Simulation summary

compound; symmetry; case; theory; result
MnFePtNi5; Immm, orthorhombic; -1% [001] uniaxial strain; GGA-PBEsol; "density of electronic states g(E) within roughly 0.2 eV on either side of the Fermi level 0.802 states/eV per atom; spin polarisation in the vicinity of the Fermi level -31.67 %; maximum local spin moment 3.233 μ_B; strain energy per atom 0.712 meV/atom; tension-positive uniaxial stress -1.833 GPa"
TiVSi4; Amm2, orthorhombic; -; r²SCAN; density of electronic states g(E) within roughly 0.2 eV on either side of the Fermi level 0.423 states/eV per atom
WRhCd2; Fm-3m, cubic; cell parameters taken from MnRhCd2; GGA-PBEsol; "density of electronic states g(E) within roughly 0.2 eV on either side of the Fermi level 1.877 states/eV per atom; ⟨vF⟩ 1.611 10⁵ m/s"
Fe2Au3Ni3; P-4m2, tetragonal; -; vdW-DF-cx; "density of electronic states g(E) within roughly 0.2 eV on either side of the Fermi level 1.189 states/eV per atom; spin polarisation in the vicinity of the Fermi level -74.21 %; maximum local spin moment 2.976 μ_B"
PtIrSi; F-43m; -; GGA-PBE; "density of electronic states g(E) within roughly 0.2 eV on either side of the Fermi level 0.691 states/eV per atom; ⟨vF⟩ 3.587 10⁵ m/s"
LiHfZr2; Pmm2, orthorhombic; +1.5% [001] uniaxial strain; GGA-PBE; "density of electronic states g(E) within roughly 0.2 eV on either side of the Fermi level 1.219 states/eV per atom; ⟨vF⟩ 2.487 10⁵ m/s"
CoNiSi4; P4/mmm; +0.5% biaxial strain in the (001) plane; LDA; "density of electronic states g(E) within roughly 0.2 eV on either side of the Fermi level 0.204 states/eV per atom; strain energy per atom 0.446 meV/atom; half-trace of the in-plane stress tensor (compression negative) 1.137 GPa"
PbBi; R-3m; -; GGA-PBE; "density of electronic states g(E) within roughly 0.2 eV on either side of the Fermi level 0.555 states/eV per atom; ⟨vF⟩ 11.46 10⁵ m/s"